First-principles data

PET-MAD-S 1.6 (machine-learned potential) run on AgCl6CsFrSc (No. 216) finished: ΔHf = -2.12 eV atom⁻¹